DFT results

Cd_Au in SnAuY (P63mc, hexagonal) (Cd doping level: 8.33%) was studied in r²SCAN, where its lattice parameter a equals 4.691 Å, its cell parameter along the c axis equals 7.453 Å, its average of the 7 shortest interatomic distances from the doping site equals 2.992 Å and its per-atom volume change ΔV/V_0 equals 0.517 %.

Na3PSe4 (P-421c) was studied in GGA-PBE, where its lattice parameter a equals 7.357 Å, its cell parameter along the c axis equals 7.429 Å, its ρ equals 3.435 g/cm^3, its average distance from each atom to its closest neighbor equals 2.527 Å and its shortest interatomic distance equals 2.243 Å.

FeCoNi (P3m1) was studied in GGA-PBEsol, where its lattice parameter a equals 2.457 Å, its cell parameter along the c axis equals 6.097 Å, its ρ equals 9.036 g/cm^3, its average distance from each atom to its closest neighbor equals 2.457 Å and its shortest interatomic distance equals 2.457 Å.

Within GGA-PBEsol, Zr substituting for In in corundum-type In2O3 (R-3c) (1 in 12) is found to have a lattice parameter a of 5.538 Å, a cell parameter along the c axis of 14.61 Å, an average of the 6 shortest interatomic distances from the doping site of 2.126 Å and a per-atom volume change ΔV/V_0 of 1.163 %.

Sn_P in chalcopyrite ZGP (1 out of 16) was studied in GGA-PBEsol, where its lattice parameter a equals 5.444 Å, its cell parameter along the c axis equals 10.87 Å, its average of the 4 shortest interatomic distances from the doping site equals 2.568 Å and its per-atom volume change ΔV/V_0 equals 2.158 %.

Within GGA-PBEsol, RuVO4 (Cmmm) is found to have a lattice parameter a of 6.520 Å, a length of lattice vector b of 6.620 Å, a cell parameter along the c axis of 2.750 Å, a ρ of 6.045 g/cm^3, an average distance from each atom to its closest neighbor of 1.901 Å and a shortest interatomic distance of 1.888 Å.

Within GGA-PBEsol, Sn_Al (site 3 of 3) in GaAl3O6 (R3, rhombohedral) (1 out of 12) is found to have a lattice parameter a of 4.904 Å, a cell parameter along the c axis of 13.18 Å, an average of the 6 shortest interatomic distances from the doping site of 2.170 Å and a per-atom volume change ΔV/V_0 of 3.462 %.

Within GGA-PBE, O_C in MoNbCN (P3m1, trigonal) (O doping level: 11.1%) is found to have a lattice parameter a of 2.966 Å, a cell parameter along the c axis of 5.534 Å, an average of the 6 shortest interatomic distances from the doping site of 2.241 Å and a per-atom volume change ΔV/V_0 of 0.213 %.

Within GGA-PBEsol, hcp magnesium metal is found to have a lattice parameter a of 3.175 Å, a cell parameter along the c axis of 5.153 Å, a ρ of 1.794 g/cm^3, an average distance from each atom to its closest neighbor of 3.162 Å and a shortest interatomic distance of 3.162 Å. Measurements on it find a = 3.209, c = 5.213 Å (hcp, 293 K) and a density of 1.74 g/cm³ (cast).

Within r²SCAN, Al2InN2P (P3m1, trigonal) is found to have a lattice parameter a of 3.481 Å and a cell parameter along the c axis of 8.705 Å.

Within GGA-PBEsol, Ge substituting for P (site 1 of 2) in Al2PAs (R3m) (1 in 8) is found to have a lattice parameter a of 3.947 Å, a cell parameter along the c axis of 38.94 Å, an average of the 4 shortest interatomic distances from the doping site of 2.457 Å and a per-atom volume change ΔV/V_0 of 1.006 %.

Within r²SCAN, Nb2TaCN2 (Immm, orthorhombic) is found to have a lattice parameter a of 3.134 Å, a length of lattice vector b of 4.424 Å and a cell parameter along the c axis of 9.458 Å.

Within PBE+D3(BJ), a substitutional vanadium impurity at the titanium site in SnTiSe4 (P-3m1, trigonal) (doped at 1 in 4, biaxially strained by +1% in the (0001) plane) is found to have a lattice parameter a of 3.717 Å, a cell parameter along the c axis of 11.67 Å, an average of the 6 shortest interatomic distances from the doping site of 2.567 Å and a per-atom volume change ΔV/V_0 of -0.793 %.

Heusler SnRh2Mn (Fm-3m, cubic) was studied in GGA-PBEsol, where its lattice parameter a equals 6.219 Å, its ρ equals 10.48 g/cm^3, its average distance from each atom to its closest neighbor equals 2.693 Å and its shortest interatomic distance equals 2.693 Å. In experiments on SnRh2Mn (Fm-3m), a = 6.252 Å (L21, 298 K).

Within PBE+D3(BJ), Bi_Te in W2Se3Te (P3m1, trigonal) (1 out of 4) is found to have a lattice parameter a of 3.322 Å, a cell parameter along the c axis of 13.12 Å, an average of the 3 shortest interatomic distances from the doping site of 2.893 Å and a per-atom volume change ΔV/V_0 of 0.081 %.

Within GGA-PBEsol, TiPN3 (Amm2, orthorhombic) is found to have a lattice parameter a of 2.814 Å, a length of lattice vector b of 5.317 Å and a cell parameter along the c axis of 8.502 Å.

BiSb5Te9 (Cm, monoclinic) was studied in PBE+D3(BJ), where its lattice parameter a equals 20.10 Å, its length of lattice vector b equals 4.291 Å, its cell parameter along the c axis equals 14.06 Å, its ρ equals 6.839 g/cm^3, its average distance from each atom to its closest neighbor equals 3.036 Å and its β angle of the conventional unit cell equals 128.1 deg.

Within GGA-PBE, CdSnSeTe (R3m, rhombohedral) is found to have a lattice parameter a of 4.323 Å and a cell parameter along the c axis of 20.90 Å.

Al4NiCo2Ir (Pmmm, orthorhombic) was studied in GGA-PBEsol, where its lattice parameter a equals 2.888 Å, its length of lattice vector b equals 5.734 Å and its cell parameter along the c axis equals 5.789 Å.

Within GGA-PBE, Mg2KAsS (I-4m2, tetragonal) is found to have a lattice parameter a of 4.550 Å, a cell parameter along the c axis of 14.47 Å, a ρ of 2.159 g/cm^3, an average distance from each atom to its closest neighbor of 2.587 Å and an avg. distance from K to its 4 NNs of 3.217 Å.

Within GGA-PBEsol, Mo_V in trisodium vanadate (I-42m, tetragonal) (1 out of 4) is found to have a lattice parameter a of 5.117 Å, a cell parameter along the c axis of 9.163 Å, an average of the 4 shortest interatomic distances from the doping site of 1.820 Å and a per-atom volume change ΔV/V_0 of 1.333 %.

Within r²SCAN, P_Ge (site 1 of 3) in Si6Ge5C (Cm, monoclinic) (P doping level: 20%) is found to have a lattice parameter a of 6.437 Å, a length of lattice vector b of 11.17 Å, a cell parameter along the c axis of 6.452 Å, an average of the 4 shortest interatomic distances from the doping site of 2.296 Å and a per-atom volume change ΔV/V_0 of -3.207 %.

Within GGA-PBEsol, a 2D sheet of WTaS3Se is found to have a lattice parameter a of 3.262 Å, a length of lattice vector b of 5.658 Å and a thickness t measured between outermost atomic centres of 3.267 Å.

Within GGA-PBEsol, a substitutional vanadium impurity at the titanium site (site 2 of 3) in TiSiC2 (P3m1, trigonal) (1 out of 12) is found to have a lattice parameter a of 3.165 Å, a cell parameter along the c axis of 15.91 Å, an average of the 4 shortest interatomic distances from the doping site of 1.925 Å and a per-atom volume change ΔV/V_0 of -0.611 %.

Within GGA-PBE, Al3InO6 (R3, rhombohedral) is found to have a lattice parameter a of 5.013 Å and a cell parameter along the c axis of 13.49 Å.

Within GGA-PBEsol, Hg substituting for In (site 1 of 2) in InGaP2 (R3m) (1 in 8) is found to have a lattice parameter a of 3.981 Å, a cell parameter along the c axis of 39.53 Å, an average of the 4 shortest interatomic distances from the doping site of 2.488 Å and a per-atom volume change ΔV/V_0 of -0.424 %.

Within GGA-PBEsol, Zr2PbBaO6 (Amm2, orthorhombic) is found to have a lattice parameter a of 4.162 Å, a length of lattice vector b of 8.366 Å and a cell parameter along the c axis of 8.378 Å.

SnCdRh2 (Fm-3m, cubic) was studied in GGA-PBEsol, where its lattice parameter a equals 6.364 Å.

Within GGA-PBE, Fe2HfBaSi2 (P4mm, tetragonal) is found to have a lattice parameter a of 3.953 Å and a cell parameter along the c axis of 7.848 Å.

Within PBE+D3(BJ), NbWS2Se2 (P-6m2) is found to have a lattice parameter a of 3.274 Å and a cell parameter along the c axis of 12.39 Å.

Within GGA-PBEsol, NbTiC2 (P4/mmm, tetragonal) is found to have a lattice parameter a of 3.097 Å and a cell parameter along the c axis of 4.372 Å.

In_Sn in SnGe4Si (P3m1, trigonal) (1 out of 4) was studied in GGA-PBEsol, where its lattice parameter a equals 4.061 Å, its cell parameter along the c axis equals 10.13 Å, its average of the 4 shortest interatomic distances from the doping site equals 2.570 Å and its per-atom volume change ΔV/V_0 equals -0.531 %.